First-principles data

At the DFT (PBEsol) level, Na2CuAsS4 (I-42m, tetragonal) (remark: doubtful) shows an effective mass of electrons of 0.49 m_e.